{"compound": "α-cristobalite SiO2(101) slab with 4.9 single Si–OH groups per square nanometer of surface", "system": "reaction O-AlMeCl* + H → O-AlCl(CH2)* + H2 (hydrogen abstraction by a radical; following O-H* + AlMe2Cl → O-AlMeCl* + CH4; the grafted Al is bonded to one O and one OH of the surface), 1.63 nm² supercell", "method": "HSE06-D3(BJ)//r2SCAN+rVV10", "remark": "not checked against measurements", "reaction energy with reactants and products at infinite separation [eV]": 0.00, "ΔE (separated reactants → adsorbed products, before desorption) [eV]": -0.11, "ΔE for desorption of the volatile product [eV]": 0.11}
{"compound": "elementary step AlClF2* → AlClF* + F* on D0₂₃-type ZrAl3(110) with Al termination", "method": "RPBE//rev-vdW-DF2", "remark": "this method puts whole depositions too far uphill", "reaction energy with each species adsorbed separately [eV]": 0.23}
{"compound": "(0001) surface of β-Si3N4 terminated by OH (6.0 nm⁻²) and NH (6.0 nm⁻²)", "system": "etch step (*N)2(*NH)Si(OH) + HF(g) + NH3(g) → (*N)2(*NH)SiF + H2O(g) + NH3(g) (HF replacing OH, with NH3 as the proton's relay), 1.50 nm² surface cell", "method": "RPBE//r2SCAN+rVV10", "remark": "not checked against measurements; the surface is metastable, as it has a lower form", "ΔE_rxn with reactants and products at infinite separation [eV]": -0.42, "energy of the adsorbed products relative to the separated reactants [eV]": -0.86, "energy cost of releasing both volatile products from the surface into the gas phase [eV]": 0.44}
{"compound": "amorphous As2Se3", "system": "reaction As-Se + H2 → As-H + H-Se of one molecule with one As-Se bond, at one 2.42 Å bond picked as typical, with the attacked As bonded to 3 Se, and the leaving Se to 2 As at an angle of 91° to the bond", "method": "r2SCAN+rVV10", "remark": "this method missed its lab check on reaction energies; a learned potential made the glass; the attacked bond doesn't fully break", "ΔE_rxn (vs. free molecule + empty glass, negative = favourable) [eV]": 1.02}